DFT results

formula	symmetry	case	method	result
Co5Al (10-10) surface	P-62m, no. 189	11.2 Å film	DFT-PBEsol	electronic density of states near the Fermi level (within about 0.2 eV) 1.152 states/eV per atom; spin polarization ratio near the Fermi energy -58.43 %; largest local magnetic moment (spin contribution) 1.674 μ_B
TaNi3 (0001) surface	R-3m, no. 166	12.8 Å film	optB88-vdW	electronic density of states near the Fermi level (within about 0.2 eV) 0.434 states/eV per atom
Pt3In (0001) surface	P63/mmc, no. 194	4.6 Å film	DFT-PBEsol	electronic density of states near the Fermi level (within about 0.2 eV) 1.053 states/eV per atom
SrRh2Bi2 (010) surface	P21/m, no. 11	7.1 Å film	DFT (r2SCAN)	electronic density of states near the Fermi level (within about 0.2 eV) 0.650 states/eV per atom